Computed values

near-interfacial V_O defect containing 2 added Cl atoms, a-HfO$_{2}$ on a-In$_{2}$O$_{3}$, 0.6 Å deep in a-In$_{2}$O$_{3}$, measured from interface 1 by hybrid DFT (HSE06) (remark: one site in one model; the glass itself may hold the carrier; includes a wider rearrangement of the stack; this method missed its lab check) → (+2/0) charge transition level above the VBM of amorphous In$_{2}$O$_{3}$ 1.20 eV